Computed values

Crystal, Symmetry, System, Theory, Remark, Result
bare Cu2O(111), -, "ordered monolayer of the phosphonic acid C6H7O3P (R-PO(OH)2 → RPO3H* + H*, R = phenyl, H* on a surface anion), 4.84 molecules per nm², 3 per cell", optB88-vdW on rev-vdW-DF2 geometries, "not checked against measurements; a non-stoichiometric surface may be more stable; not every molecule is bonded to the surface; protons moved, so the layer isn't quite the equation's product; includes a rearrangement of the surface", energy of reaction per attached molecule starting from the unfunctionalised substrate and the gas (negative if downhill) -2.47 eV
orthorhombic Pca21 HfO2 in which Ce occupies 12.5% of the cation sites as a cluster of neighbouring dopants, -, "stress-free, Hf28Ce4O64 cell, uniform polarization reversal with the polar and spacer layers swapping roles", HSE06 on r2SCAN+rVV10 geometries, "not checked against measurements; may be too low, as this method's own top may lie elsewhere; another path to the same state is lower", switching barrier E_b 36.0 meV per formula unit
ZrN (zirconium nitride), Fm-3m, "aluminum atoms randomly occupying zirconium lattice sites, 5.8 per 100 lattice sites, or 12% of the Zr sites", r2SCAN on PBEsol geometries, -, approximate Zr share of the projected DOS at the Fermi level 82 %; approximate N share of the projected DOS at the Fermi level 18 %; approximate Al share of the projected DOS at the Fermi level 0.0 %
gas-phase dissociation BH(NEt2) → B(NEt2) + H, -, -, ωB97M-V//ωB97X-D3(BJ), not checked against measurements, D_0 2.85 eV
"(10-11)-oriented, nitrogen-terminated epsilon-phase TaN with an atomic carbon overlayer", -, 1.12 nm² cell, RPBE//rev-vdW-DF2, not checked against measurements; the surface itself rearranges, mean energy of formation per adsorbate from CH4(g) and H2(g) at 8.9 per nm² 3.09 eV; mean energy of formation per adsorbate from CH4(g) and H2(g) at 9.8 per nm² 3.13 eV; mean energy of formation per adsorbate from CH4(g) and H2(g) at 10.7 per nm² 3.22 eV; mean energy of formation per adsorbate from CH4(g) and H2(g) at 11.6 per nm² 3.38 eV
"hydroxylated monoclinic ZrO2(-111), with 4.5 bridging OH per nm², after replacing 3.0 OH per nm² by Br", -, 1.33 nm² cell, HSE06//r2SCAN+rVV10, -, E_v of the slab relative to E_vac -7.41 eV; vacuum-aligned CBM energy of the slab -2.99 eV
O adatom on clean m-HfO2(001), -, coverage 0.95 per nm², ωB97M-V//r2SCAN+rVV10, "not checked against measurements; the surface is metastable, as it has a lower form", adsorption energy (negative if bound) -2.88 eV; E_ad referenced to 0.5 O2 -0.21 eV
the gas-phase reaction RuCpI(CO)2 → RuCpI(CO) + CO, -, -, a collision-limit estimate on r2SCAN-D4//PBE0-D3(BJ), not checked against measurements, "log10 k_∞ (s⁻¹), upper bound, 200 °C -2.8; log10 k_∞ (s⁻¹), upper bound, 300 °C 0.9; log10 k_∞ (s⁻¹), upper bound, 400 °C 3.4"